Calculated properties

We ran DFT-r2SCAN on Na4TcO5 (P-1) and found that its nearest-neighbour Tc–O distance is 1.86 Å and its nearest-neighbour Na–O distance is 2.25 Å.
We ran r²SCAN+U on KBaFeF6 (P312) and found that its magnitude of e²qQ/h at the Ba site is 1.68 MHz, its highest pure quadrupole resonance frequency of barium is 0.839 MHz, its iron electric field gradient (Vzz) is 0.148 ×10²¹ V/m², its Fe quadrupolar asymmetry parameter ηQ is 0.00, its fluorine electric field gradient (Vzz) is 6.76 ×10²¹ V/m² and its F quadrupolar asymmetry parameter ηQ is 0.23.
When Bi₂Ti₄Hf₃ (#12) is calculated with DFT-r2SCAN, the magnitude of ms(Ti) with SOC is 0.81 μB.
We ran DFT-r2SCAN on Zn₂NiZr₆ (#189) and found that its V/N is 20 Å^3/atom.
When C₂₀H₃₈N₂O₈ (#2) is calculated with r²SCAN+rVV10, the nitrogen electric field gradient (Vzz) is -8.81 ×10²¹ V/m², the N quadrupolar asymmetry parameter ηQ is 0.08, the magnitude of e²qQ/h at the N site is 4.35 MHz and the highest pure quadrupole resonance frequency of nitrogen is 3.35 MHz.
When Bi₃Mg₇N₂ (#65) is calculated with r²SCAN+rVV10, the nearest-neighbour Mg–N distance is 2.14 Å and the nearest-neighbour Mg–Bi distance is 3.06 Å.
We ran DFT-r2SCAN on GaMgF₅ (#71) and found that its elastic constant C11 is 244 GPa, its elastic constant C12 is 51.0 GPa, its elastic constant C13 is 26.9 GPa, its elastic constant C22 is 167 GPa, its elastic constant C23 is 23.3 GPa and its elastic constant C33 is 333 GPa.
When Sc3FeAg (P21/m) is calculated with DFT-r2SCAN, the elastic constant C46 is -1.5 GPa.
We ran DFT-r2SCAN on β-MoMgO₄ and found that its incompressibility is 94 GPa.
We ran DFT-r2SCAN on Pd₄Ca₅ (#12) and found that its volume-specific absorption cross-section σ_abs/V of a small sphere in H₂O (400–700 nm) is 31 μm²/μm³ and its volume-specific absorption cross-section σ_abs/V of a small sphere in H₂O (700–1350 nm) is 6.5 μm²/μm³.
When Zn₆AuCa₂ (#164) is calculated with DFT-r2SCAN, the 450 nm reflectance is 71 %, the 550 nm reflectance is 76 %, the 633 nm reflectance is 78 % and the 650 nm reflectance is 78 %.
When Ga₂Zn₃Ca₂ (#12) is calculated with DFT-r2SCAN, the ε1 at 633 nm is -11 and the absorptive part ε2 of the complex permittivity for 633 nm light is 20.
We ran r²SCAN+rVV10 on V₂RhS₆ (#12) and found that its 4d orbital population per Rh atom (occupied states) is 7.9, its occupied Rh 4d band center relative to the Fermi level is -2.44 eV, its 3d orbital population per V atom (occupied states) is 3.8, its occupied V 3d band center relative to the Fermi level is -2.62 eV, its 3p orbital population per S atom (occupied states) is 4.3 and its occupied S 3p band center relative to the Fermi level is -3.35 eV.
When MoNbSnO₆ (#102) is calculated with r²SCAN+U, the max. atomic-sphere spin moment ms is 1.74 μB, the mean spin splitting ⟨ΔEs⟩ of the filled bands (topmost 1 eV) is 0.060 eV, the splitting between spin-up and spin-down bands averaged over the bottom 1 eV of empty states is 0.035 eV and the energy change from the most favourable altermagnetic order to the most favourable competing order is 0.3 meV per magnetic atom.
When Nb₃Te₄Se₂ (#156) is calculated with r²SCAN+rVV10, the mean atoms-in-molecules (AIM) basin volume for Nb is 15.3 Å³, the mean atoms-in-molecules (AIM) basin volume for Te is 33.4 Å³ and the mean atoms-in-molecules (AIM) basin volume for Se is 30.4 Å³.
When RhMg₄Ge (#15) is calculated with DFT-r2SCAN, the DOS at the Fermi level is 0.41 per eV per atom.
We ran DFT-r2SCAN on ordered ScMg₀.₅Zn₂.₅ (#38) and found that its elastic constant C44 is 38.6 GPa, its elastic constant C55 is 36.7 GPa and its elastic constant C66 is 63.8 GPa.
We ran DFT-r2SCAN on Cr₂LuSi₂ (#139) and found that its lutetium electric field gradient (Vzz) is -6.14 ×10²¹ V/m², its Lu quadrupolar asymmetry parameter ηQ is 0.00, its magnitude of e²qQ/h at the Lu site is 518 MHz, its highest pure quadrupole resonance frequency of lutetium is 111 MHz, its chromium electric field gradient (Vzz) is 2.70 ×10²¹ V/m² and its Cr quadrupolar asymmetry parameter ηQ is 0.00.
When Ti₃PtTe₆ (#148) is calculated with DFT-r2SCAN, the average net Bader charge per Pt atom is -0.38 e, the average net Bader charge per Ti atom is 1.44 e and the average net Bader charge per Te atom is -0.66 e.
When MnHg₂RbCl₈ (#2) is calculated with r²SCAN+U+rVV10, the E above hull is 45 meV per atom, the volumetric mass density is 4.40 g/cm3 and the SOC-corrected formation energy is -1.168 eV atom⁻¹.
We ran DFT-r2SCAN on Rh₂RuNbH (#123) and found that its V/N is 12 Å^3/atom.
When In₄Ag₂Sc₃ (#12) is calculated with DFT-r2SCAN, the DOS at the Fermi level is 0.50 per eV per atom.
We ran r²SCAN+U on LiAgCoCl6 (C2/c) and found that its 4d orbital population per Ag atom (occupied states) is 9.5, its occupied Ag 4d band center relative to the Fermi level is -3.54 eV, its 3d orbital population per Co atom (occupied states) is 7.2, its occupied Co 3d band center relative to the Fermi level is -3.43 eV, its 3p orbital population per Cl atom (occupied states) is 5.5 and its occupied Cl 3p band center relative to the Fermi level is -2.05 eV.
We ran DFT-r2SCAN on Pt3AlB (R-3c) and found that its 450 nm reflectance is 50 %, its 550 nm reflectance is 50 %, its 633 nm reflectance is 50 % and its 650 nm reflectance is 49 %.